DFT results

We ran PET-OMAD-S (machine-learned potential) on Sn7Pb2Si5 (space group R3m) and found that its ΔH_f is 0.21 eV/atom. We ran RPA@r²SCAN on CClSb (space group I4mm) and found that its ΔH_f is 1.12 eV/atom. We ran r²SCAN on Au1 Cu1 Ga2 La1 (space group I-4m2, tetragonal) and found that its ΔH_f is -0.60 eV/atom. When In5 Ni1 (space group I4/mcm, tetragonal) is calculated with LDA (remark: doubtful: it includes the strain energy of another functional's geometry), the ΔH_f is -0.04 eV/atom.